* SnZn2GeAs4 (I-4): HSE06 high-frequency dielectric constant 12.1, refractive index 3.48, refractive index anisotropy (Δn) 0.034, sub-gap reflectivity R 0.306, α_el 35.9 Å³ per formula unit
* GaKH3BP2O10 (C2/c): r2SCAN (remark: has imaginary modes) high-frequency dielectric constant 2.59, refractive index 1.61, refractive index anisotropy (Δn) 0.042, sub-gap reflectivity R 0.055, α_el 15.3 Å³ per formula unit, wavenumber of the highest-lying longitudinal polar phonon 3634 1/cm
* NiF3 (R-3): HSE06 high-frequency dielectric constant 4.00, refractive index 2.00, refractive index anisotropy (Δn) 0.073, sub-gap reflectivity R 0.111, α_el 5.11 Å³ per formula unit
* ScVO2(SeO3)2 (P21/c): r2SCAN high-frequency dielectric constant 3.58, ε_0 − ε_∞ 5.25, refractive index 1.89, refractive index anisotropy (Δn) 0.145, sub-gap reflectivity R 0.095, α_el 19.4 Å³ per formula unit